Calculated properties

According to HSE06 hybrid DFT, C_O-F complex near the a-Al2O3/a-InGaZnO4 interface (depth in a-InGaZnO4 = 2.8 Å, relative to interface 1) (remark: one site in one model; includes a wider rearrangement of the stack; an unsure charge correction; not checked against measurements) has a binding energy with respect to atomic F (positive = exothermic binding) at EF = EV of amorphous InGaZnO4 of 1.69 eV, a F binding energy with EF at midgap of a-InGaZnO4 (free-atom reference, positive = bound) of 3.00 eV and a binding energy Eb referenced to an isolated F atom, positive for a bound state, for the Fermi level at the conduction band minimum of amorphous InGaZnO4 of 4.42 eV.
At the HSE06 hybrid DFT level, Al on In's site with added F near the interface of amorphous HfO2 on amorphous In2O3 (3.0 Å into the amorphous In2O3 from interface 1) (remark: one site in one model; includes a wider rearrangement of the stack; not checked against measurements) shows a binding energy Eb referenced to an isolated F atom, positive for a bound state, for the Fermi level at the conduction band minimum of amorphous In2O3 of 4.14 eV.
According to r2SCAN meta-GGA, a near-interface O vacancy with incorporated F in the HfO2/Si(001) stack (interface 1 (upper Si(001) against HfO2) + 1.1 Å into a-HfO2) (remark: one site in one model; includes a wider rearrangement of the stack; not checked against measurements) has an energy released on binding a free F atom, with the defect in charge state 0 both before and after of 4.52 eV and a F binding energy with respect to the isolated atom, Fermi energy at the conduction-band edge of Si (positive if binding is favourable) of 5.29 eV.
At the HSE06 hybrid DFT level, an Si₂=N• dangling bond with added F near the polar-face Si3N4/Al0.25Ga0.75N interface (interface 2 between Al0.25Ga0.75N (N face, (000-1)) and amorphous Si3N4, 1.8 Å into the Si3N4) (remark: one site in one model; the site was built around H, so may be tight; a lower structure may be missing; a nearby site is lower; a lower state of another sort isn't counted; not checked against measurements) shows an energy released on binding a free F atom, with the defect in charge state 0 both before and after of 2.21 eV and an energy released on binding a free F atom, with the defect in charge state -1 both before and after of -0.16 eV.
At the HSE06+D3(BJ) level, a V_S–F complex near the a-SiO2/1L-MoS2 interface (1.5 Å from interface 1 in monolayer MoS2) (remark: one site in one model; not checked against measurements) shows an energy released on binding a free F atom, with the defect in charge state +1 both before and after of 5.40 eV, an energy released on binding a free F atom, with the defect in charge state 0 both before and after of 4.29 eV, an Eb relative to an isolated F atom (positive if bound), EF at the valence-band maximum of monolayer MoS2 of 5.35 eV and an energy released on binding a free F atom, Fermi level at the middle of the monolayer MoS2 band gap of 4.29 eV.
According to HISS, an As vacancy with added F near the interface of Al2O3 on GaAs(001) terminated by Ga (1.7 Å from interface 1 into the GaAs, whose upper (001) face is cation-terminated and abuts Al2O3) (remark: one site in one model; the defect moves or rebonds away from this site; includes a wider rearrangement of the stack; not checked against measurements) has an energy released on binding a free F atom, with the defect in charge state +2 both before and after of 5.29 eV.
At the HSE06 hybrid DFT level, C_O-F complex near the a-SiO2/a-InGaZnO4 interface (depth in a-InGaZnO4 = 1.7 Å, relative to interface 1) (remark: one site in one model; includes a wider rearrangement of the stack; an unsure charge correction; its depth differs with its charge; not checked against measurements) shows a binding energy with respect to atomic F (positive = exothermic binding) at EF = EV of amorphous InGaZnO4 of 1.03 eV, a F binding energy with EF at midgap of a-InGaZnO4 (free-atom reference, positive = bound) of 2.34 eV and a binding energy Eb referenced to an isolated F atom, positive for a bound state, for the Fermi level at the conduction band minimum of amorphous InGaZnO4 of 3.65 eV.
At the r2SCAN meta-GGA level, a V_As–F complex near the pseudomorphic In0.5Ga0.5As/InP(001) interface (within In0.5Ga0.5As, 0.8 Å from interface no. 1) (remark: one site in one model; not checked against measurements) shows an energy released on binding a free F atom, with the defect in charge state +2 both before and after of 5.60 eV and an energy released on binding a free F atom, with the defect in charge state +1 both before and after of 4.59 eV.
According to HISS, a germanium dangling bond with three germanium neighbors after fluorine addition, close to the interface of GeO2 with Ge(001) (0.8 angstroms inside the germanium from interface 1) (remark: one site in one model; the site was built around H, so may be tight; a lower structure may be missing; not checked against measurements) has an energy released on binding a free F atom, with the defect in charge state 0 both before and after of 4.43 eV, a binding energy referenced to a single F atom in vacuum (p-type limit with EF at the Ge VBM, positive for exothermic binding) of 4.43 eV, a binding energy referenced to a single F atom in vacuum (Fermi level midway between the Ge VBM and CBM, positive for exothermic binding) of 4.28 eV and a F binding energy with respect to the isolated atom, Fermi energy at the conduction-band edge of Ge (positive if binding is favourable) of 3.82 eV.